DFT results

## monoclinic ordered AgGaSe₀.₅S₁.₅ (space group C2)
r2SCAN+rVV10 results
formation energy: -0.59 eV/atom

## tetragonal ScPt₅Ge (space group P4/mmm)
DFT-r2SCAN results
crystal density: 16.09 g/cm3
formation energy with respect to competing phases: -36 meV/atom
atomisation energy per atom: 6.06 eV/atom
DOS at E_F: 0.30 per eV per atom